Calculated properties

SrBrCl in F-43m, cubic by GGA-PBEsol → maximum phonon frequency at Γ (simulation cell) 164.8 cm-1, mixing enthalpy with respect to Fm-3m SrCl2 and Fm-3m SrBr2 16.78 meV atom⁻¹
Si2MoWO10 in P-1, triclinic by r²SCAN+D3(BJ) → maximum phonon frequency at Γ (simulation cell) 1098 cm-1
AlCoRhNi in Pmmm, orthorhombic by PET-OMat-S (machine-learned potential) → maximum phonon frequency at Γ (simulation cell) 348.9 cm-1
La3TlIn in Imm2, orthorhombic by PET-OMAD-S (machine-learned potential) → maximum phonon frequency at Γ (simulation cell) 137.3 cm-1, mixing enthalpy with respect to Immm La3In2 and Immm La3Tl2 -0.700 meV atom⁻¹
Nb3VO10 in Pm, monoclinic by r²SCAN+D3(BJ) → maximum phonon frequency at Γ (simulation cell) 998.7 cm-1
Ca2SeF2 in I4/mmm by r²SCAN → maximum phonon frequency at Γ (simulation cell) 397.9 cm-1
STe2 in Fmmm by HSE06+D3(BJ) → maximum phonon frequency at Γ (simulation cell) 249.4 cm-1
Sn3C3Pb2 in R3m by PET-MAD-S 1.6 (machine-learned potential) → maximum phonon frequency at Γ (simulation cell) 1434 cm-1